DFT results

* Na2WO4 (space group Fd-3m): r2SCAN+rVV10 electron density-of-states effective mass 19.10 m_0, DOS effective mass m_d* for holes 13.07 m_0, smallest vertical gap to the next band up among states near the conduction band edge 0.00 eV, effective electron mass m_n* in the direction of lowest mass 8.39 m_0, effective electron mass m_n* in the direction of largest mass 8.39 m_0, magnitude of the exchange splitting of the conduction band edge 0.00 eV
* cubic perovskite BaSnO3: r2SCAN+rVV10 electron density-of-states effective mass 0.20 m_0, DOS effective mass m_d* for holes 6.36 m_0, smallest vertical gap to the next band up among states near the conduction band edge 3.79 eV, effective electron mass m_n* in the direction of lowest mass 0.20 m_0, effective electron mass m_n* in the direction of largest mass 0.20 m_0, magnitude of the exchange splitting of the conduction band edge 0.00 eV; vs lab value: BaSnO3 (cubic perovskite, Pm-3m): electron mass = 0.19 m_e (film, 1.6e+19 carriers per cm³, at or below this carrier density)
* chalcopyrite MgSnP2: r2SCAN, without spin-orbit coupling, at 300 K electron density-of-states effective mass 0.18 m_0, DOS effective mass m_d* for holes 0.80 m_0
* BaSrInSbO6 (space group F-43m): r2SCAN meta-GGA electron density-of-states effective mass 0.23 m_0, DOS effective mass m_d* for holes 6.17 m_0, smallest vertical gap to the next band up among states near the conduction band edge 3.72 eV, effective electron mass m_n* in the direction of lowest mass 0.23 m_0, effective electron mass m_n* in the direction of largest mass 0.23 m_0, magnitude of the exchange splitting of the conduction band edge 0.00 eV
* orthorhombic Cu2CdGeS4: r2SCAN+rVV10 electron density-of-states effective mass 0.16 m_0, DOS effective mass m_d* for holes 1.20 m_0, smallest vertical gap to the next band up among states near the conduction band edge 0.60 eV, effective electron mass m_n* in the direction of lowest mass 0.15 m_0, effective electron mass m_n* in the direction of largest mass 0.18 m_0, magnitude of the exchange splitting of the conduction band edge 0.00 eV
* BiO2 (space group C2/c): r2SCAN meta-GGA electron density-of-states effective mass 1.34 m_0, DOS effective mass m_d* for holes 8.15 m_0, smallest vertical gap to the next band up among states near the conduction band edge 1.26 eV, effective electron mass m_n* in the direction of lowest mass 0.53 m_0, effective electron mass m_n* in the direction of largest mass 1.46 m_0, magnitude of the exchange splitting of the conduction band edge 0.00 eV
* ordered Mg0.8Hg0.2S (space group Cmc21): r2SCAN meta-GGA electron density-of-states effective mass 0.35 m_0, DOS effective mass m_d* for holes 4.81 m_0, smallest vertical gap to the next band up among states near the conduction band edge 0.84 eV, effective electron mass m_n* in the direction of lowest mass 0.33 m_0, effective electron mass m_n* in the direction of largest mass 0.40 m_0, magnitude of the exchange splitting of the conduction band edge 0.00 eV
* Ba2Sn3O8 (space group C2/m): r2SCAN meta-GGA electron density-of-states effective mass 0.39 m_0, DOS effective mass m_d* for holes 4.39 m_0, smallest vertical gap to the next band up among states near the conduction band edge 3.11 eV, effective electron mass m_n* in the direction of lowest mass 0.32 m_0, effective electron mass m_n* in the direction of largest mass 0.49 m_0, magnitude of the exchange splitting of the conduction band edge 0.00 eV
* Pb3TeO6 (space group C2/m): r2SCAN meta-GGA electron density-of-states effective mass 0.59 m_0, DOS effective mass m_d* for holes 2.35 m_0, average effective mass of holes with the r²SCAN functional 1.60 m_0, smallest vertical gap to the next band up among states near the conduction band edge 1.31 eV, effective electron mass m_n* in the direction of lowest mass 0.24 m_0, effective electron mass m_n* in the direction of largest mass 1.19 m_0
* Sr2DyRuO6 (space group C2/m): r2SCAN+rVV10 electron density-of-states effective mass 1.93 m_0, DOS effective mass m_d* for holes 6.54 m_0, smallest vertical gap to the next band up among states near the conduction band edge 0.42 eV, effective electron mass m_n* in the direction of lowest mass 0.62 m_0, effective electron mass m_n* in the direction of largest mass 1.20 m_0, magnitude of the exchange splitting of the conduction band edge 0.00 eV
* monoclinic ZrMo2O8 (space group C2/c): r2SCAN+rVV10 electron density-of-states effective mass 2.16 m_0, DOS effective mass m_d* for holes 6.07 m_0, smallest vertical gap to the next band up among states near the conduction band edge 0.11 eV, effective electron mass m_n* in the direction of lowest mass 1.27 m_0, effective electron mass m_n* in the direction of largest mass 3.33 m_0, magnitude of the exchange splitting of the conduction band edge 0.00 eV
* Sn2O3 (space group R-3): r2SCAN meta-GGA electron density-of-states effective mass 4.51 m_0, DOS effective mass m_d* for holes 0.83 m_0, smallest vertical gap to the next band up among states near the conduction band edge 0.62 eV, effective electron mass m_n* in the direction of lowest mass 0.90 m_0, effective electron mass m_n* in the direction of largest mass 1.54 m_0, magnitude of the exchange splitting of the conduction band edge 0.00 eV